r2SCAN run on Mg2ScCrO6 (magnesium scandium chromium oxide) in C2/m finished: E_f = -2.7 eV atom⁻¹
PBEsol run on Ta-Co compound Ta15Co in Cmmm finished: calculated band gap = 0.0 eV
r2SCAN run on Cs2Na2HgSb2 (cesium sodium mercury antimonide) in R-3m finished: E_f = -0.5 eV atom⁻¹
LDA run on Ru3In2B2 in Cmmm finished: near-Fermi-level density of states (DOS, window half-width ≈ 0.2 eV) = 0.576 states/eV per atom